Computed values

Crystal & Space group & Method & Result \\
\hline
La2Ir3Ge & R-3m & r2SCAN & mean La Bader volume 18.9 Å^3; mean Ir Bader volume 20.6 Å^3; mean Ge Bader volume 15.1 Å^3 \\
Ca2Au4AlSi3 & P-4m2 & r2SCAN & optical reflectivity R at 450 nm 45 %; optical reflectivity R at 550 nm 44 %; optical reflectivity R at 633 nm 50 %; optical reflectivity R at 650 nm 51 % \\